## Mg$_{6}$PdPt (space group R$\bar{3}$m)
r2SCAN results
atomic volume: 17.6 Å^3/atom